{"compound": "orthorhombic iridium monosilicide", "system": "r2SCAN-optimized geometry with lattice parameters b < a < c", "method": "r2SCAN + SOC + Boltzmann transport with a constant mean free path", "remark": "the same calculation in r2SCAN missed its lab check; the lattice has imaginary phonons at 295 K in one or more functionals; so anisotropic that a polycrystal's value can lie far from the mean", "ordinary Hall coefficient for B ∥ a and ω_cτ ≪ 1 at 295 K (R_H < 0 for electrons) [×10⁻¹⁰ m³/C]": 5.34, "low-field Hall coefficient R_0 for H ∥ b at T = 295 K [×10⁻¹⁰ m³/C]": 7.79, "ordinary Hall resistivity per unit field ρ_H/B at 295 K for weak B along c (negative for electron-like conduction) [×10⁻¹⁰ m³/C]": 2.82, "direction-averaged ordinary low-field Hall coefficient R_H at 295 K (negative for electrons) [×10⁻¹⁰ m³/C]": 5.32}
{"compound": "orthorhombic LuPt2Si", "space_group": "Pnma", "system": "DFT structure at the r2SCAN level, a axis longest and c shortest", "method": "PBEsol + Boltzmann transport with a constant mean free path", "remark": "the same calculation in r2SCAN missed its lab check", "ordinary Hall coefficient for B ∥ a and ω_cτ ≪ 1 at 295 K (R_H < 0 for electrons) [×10⁻¹⁰ m³/C]": -2.54, "low-field Hall coefficient R_0 for H ∥ b at T = 295 K [×10⁻¹⁰ m³/C]": -6.10, "ordinary Hall resistivity per unit field ρ_H/B at 295 K for weak B along c (negative for electron-like conduction) [×10⁻¹⁰ m³/C]": -2.22, "direction-averaged ordinary low-field Hall coefficient R_H at 295 K (negative for electrons) [×10⁻¹⁰ m³/C]": -3.62}
{"compound": "cubic molybdenum antimonide (Mo3Sb7)", "space_group": "Im-3m", "system": "after r2SCAN structural relaxation", "method": "HSE06 + Boltzmann transport with a constant relaxation time", "remark": "the same calculation in r2SCAN missed its lab check on Hall coefficients for a constant mean free path", "low-field Hall coefficient R_0 at T = 295 K [×10⁻¹⁰ m³/C]": -1.41}
{"compound": "orthorhombic NbNiP", "space_group": "Pnma", "system": "r2SCAN-optimized geometry with lattice parameters b < a < c", "method": "PBEsol + Boltzmann transport with a constant mean free path", "remark": "the same calculation in r2SCAN missed its lab check; the mean Hall coefficient's sign depends on the scattering that is assumed", "ordinary Hall coefficient for B ∥ a and ω_cτ ≪ 1 at 295 K (R_H < 0 for electrons) [×10⁻¹⁰ m³/C]": 12.6, "low-field Hall coefficient R_0 for H ∥ b at T = 295 K [×10⁻¹⁰ m³/C]": 10.5, "ordinary Hall resistivity per unit field ρ_H/B at 295 K for weak B along c (negative for electron-like conduction) [×10⁻¹⁰ m³/C]": -19.4, "direction-averaged ordinary low-field Hall coefficient R_H at 295 K (negative for electrons) [×10⁻¹⁰ m³/C]": 1.25}
{"compound": "CuSe2", "space_group": "Pnnm", "system": "r2SCAN structure, axes c < a < b", "method": "PBEsol + Boltzmann transport with a constant mean free path", "remark": "the same calculation in r2SCAN missed its lab check", "ordinary Hall coefficient for B ∥ a and ω_cτ ≪ 1 at 295 K (R_H < 0 for electrons) [×10⁻¹⁰ m³/C]": 1.11, "low-field Hall coefficient R_0 for H ∥ b at T = 295 K [×10⁻¹⁰ m³/C]": 1.78, "ordinary Hall resistivity per unit field ρ_H/B at 295 K for weak B along c (negative for electron-like conduction) [×10⁻¹⁰ m³/C]": 3.33, "direction-averaged ordinary low-field Hall coefficient R_H at 295 K (negative for electrons) [×10⁻¹⁰ m³/C]": 2.07}
{"compound": "LuNi2B2C", "space_group": "I4/mmm", "system": "r2SCAN structure", "method": "r2SCAN + SOC + Boltzmann transport with a constant mean free path", "remark": "the same calculation in r2SCAN missed its lab check", "ordinary Hall coefficient for B ∥ a and ω_cτ ≪ 1 at 295 K (R_H < 0 for electrons) [×10⁻¹⁰ m³/C]": -2.55, "ordinary Hall resistivity per unit field ρ_H/B at 295 K for weak B along c (negative for electron-like conduction) [×10⁻¹⁰ m³/C]": -2.24, "direction-averaged ordinary low-field Hall coefficient R_H at 295 K (negative for electrons) [×10⁻¹⁰ m³/C]": -2.44}
{"compound": "HfRuSi", "space_group": "P-62m", "system": "r2SCAN structure", "method": "HSE06 + Boltzmann transport with a constant relaxation time", "remark": "the same calculation in r2SCAN missed its lab check on Hall coefficients for a constant mean free path; so anisotropic that a polycrystal's value can lie far from the mean", "ordinary Hall coefficient for B ∥ a and ω_cτ ≪ 1 at 295 K (R_H < 0 for electrons) [×10⁻¹⁰ m³/C]": -0.741, "ordinary Hall resistivity per unit field ρ_H/B at 295 K for weak B along c (negative for electron-like conduction) [×10⁻¹⁰ m³/C]": -9.83, "direction-averaged ordinary low-field Hall coefficient R_H at 295 K (negative for electrons) [×10⁻¹⁰ m³/C]": -3.77}
{"compound": "hexagonal LuRh3B2", "space_group": "P6/mmm", "system": "after r2SCAN structural relaxation", "method": "r2SCAN + SOC + Boltzmann transport with a constant mean free path", "remark": "the same calculation in r2SCAN missed its lab check; may not be converged; so anisotropic that a polycrystal's value can lie far from the mean", "ordinary Hall coefficient for B ∥ a and ω_cτ ≪ 1 at 295 K (R_H < 0 for electrons) [×10⁻¹⁰ m³/C]": 1.75, "ordinary Hall resistivity per unit field ρ_H/B at 295 K for weak B along c (negative for electron-like conduction) [×10⁻¹⁰ m³/C]": 0.793, "direction-averaged ordinary low-field Hall coefficient R_H at 295 K (negative for electrons) [×10⁻¹⁰ m³/C]": 1.43}
{"compound": "Rb4Au7Sn2", "space_group": "R-3m", "system": "r2SCAN structure", "method": "r2SCAN + SOC + Boltzmann transport with a constant mean free path", "remark": "the same calculation in r2SCAN missed its lab check", "ordinary Hall coefficient for B ∥ a and ω_cτ ≪ 1 at 295 K (R_H < 0 for electrons) [×10⁻¹⁰ m³/C]": -3.76, "ordinary Hall resistivity per unit field ρ_H/B at 295 K for weak B along c (negative for electron-like conduction) [×10⁻¹⁰ m³/C]": -33.5, "direction-averaged ordinary low-field Hall coefficient R_H at 295 K (negative for electrons) [×10⁻¹⁰ m³/C]": -13.7}
{"compound": "hexagonal LiPt3B", "space_group": "P-62m", "system": "after r2SCAN structural relaxation", "method": "PBEsol + Boltzmann transport with a constant mean free path", "remark": "the same calculation in r2SCAN missed its lab check; so anisotropic that a polycrystal's value can lie far from the mean", "ordinary Hall coefficient for B ∥ a and ω_cτ ≪ 1 at 295 K (R_H < 0 for electrons) [×10⁻¹⁰ m³/C]": 0.657, "ordinary Hall resistivity per unit field ρ_H/B at 295 K for weak B along c (negative for electron-like conduction) [×10⁻¹⁰ m³/C]": -0.558, "direction-averaged ordinary low-field Hall coefficient R_H at 295 K (negative for electrons) [×10⁻¹⁰ m³/C]": 0.252}
{"compound": "Heusler Ni2TaAl", "system": "after r2SCAN structural relaxation", "method": "HSE06 + Boltzmann transport with a constant mean free path", "remark": "the same calculation in r2SCAN missed its lab check; the lattice has imaginary phonons at 295 K in one or more functionals", "low-field Hall coefficient R_0 at T = 295 K [×10⁻¹⁰ m³/C]": 3.21}
{"compound": "π-phase Mg3FeAl9Si5", "system": "after r2SCAN structural relaxation", "method": "r2SCAN + Boltzmann transport with a constant relaxation time", "remark": "this method missed its lab check on Hall coefficients for a constant mean free path", "ordinary Hall coefficient for B ∥ a and ω_cτ ≪ 1 at 295 K (R_H < 0 for electrons) [×10⁻¹⁰ m³/C]": 6.93, "ordinary Hall resistivity per unit field ρ_H/B at 295 K for weak B along c (negative for electron-like conduction) [×10⁻¹⁰ m³/C]": -8.55, "direction-averaged ordinary low-field Hall coefficient R_H at 295 K (negative for electrons) [×10⁻¹⁰ m³/C]": 1.77}
{"compound": "LuZn3", "space_group": "Pnma", "system": "r2SCAN structure, axes b < a < c", "method": "r2SCAN + SOC + Boltzmann transport with a constant relaxation time", "remark": "the same calculation in r2SCAN missed its lab check on Hall coefficients for a constant mean free path; a component's sign depends on the scattering that is assumed", "ordinary Hall coefficient for B ∥ a and ω_cτ ≪ 1 at 295 K (R_H < 0 for electrons) [×10⁻¹⁰ m³/C]": 5.70, "low-field Hall coefficient R_0 for H ∥ b at T = 295 K [×10⁻¹⁰ m³/C]": 0.255, "ordinary Hall resistivity per unit field ρ_H/B at 295 K for weak B along c (negative for electron-like conduction) [×10⁻¹⁰ m³/C]": 4.20, "direction-averaged ordinary low-field Hall coefficient R_H at 295 K (negative for electrons) [×10⁻¹⁰ m³/C]": 3.38}
{"compound": "orthorhombic La2Au", "space_group": "Pnma", "system": "r2SCAN-optimized geometry with lattice parameters b < a < c", "method": "r2SCAN + Boltzmann transport with a constant mean free path", "remark": "this method missed its lab check; a component's sign depends on the scattering that is assumed; so anisotropic that a polycrystal's value can lie far from the mean", "ordinary Hall coefficient for B ∥ a and ω_cτ ≪ 1 at 295 K (R_H < 0 for electrons) [×10⁻¹⁰ m³/C]": 1.19, "low-field Hall coefficient R_0 for H ∥ b at T = 295 K [×10⁻¹⁰ m³/C]": 6.06, "ordinary Hall resistivity per unit field ρ_H/B at 295 K for weak B along c (negative for electron-like conduction) [×10⁻¹⁰ m³/C]": -0.472, "direction-averaged ordinary low-field Hall coefficient R_H at 295 K (negative for electrons) [×10⁻¹⁰ m³/C]": 2.26}
{"compound": "rhombohedral RbGa7", "space_group": "R-3m", "system": "after r2SCAN structural relaxation", "method": "PBEsol + Boltzmann transport with a constant mean free path", "remark": "the same calculation in r2SCAN missed its lab check; a component's sign depends on the scattering that is assumed; so anisotropic that a polycrystal's value can lie far from the mean", "ordinary Hall coefficient for B ∥ a and ω_cτ ≪ 1 at 295 K (R_H < 0 for electrons) [×10⁻¹⁰ m³/C]": -59.4, "ordinary Hall resistivity per unit field ρ_H/B at 295 K for weak B along c (negative for electron-like conduction) [×10⁻¹⁰ m³/C]": -16.8, "direction-averaged ordinary low-field Hall coefficient R_H at 295 K (negative for electrons) [×10⁻¹⁰ m³/C]": -45.2}
{"compound": "hexagonal Ba5Al5Sn", "space_group": "P-6m2", "system": "after r2SCAN structural relaxation", "method": "r2SCAN + Boltzmann transport with a constant relaxation time", "remark": "this method missed its lab check on Hall coefficients for a constant mean free path", "ordinary Hall coefficient for B ∥ a and ω_cτ ≪ 1 at 295 K (R_H < 0 for electrons) [×10⁻¹⁰ m³/C]": 8.78, "ordinary Hall resistivity per unit field ρ_H/B at 295 K for weak B along c (negative for electron-like conduction) [×10⁻¹⁰ m³/C]": -13.9, "direction-averaged ordinary low-field Hall coefficient R_H at 295 K (negative for electrons) [×10⁻¹⁰ m³/C]": 1.21}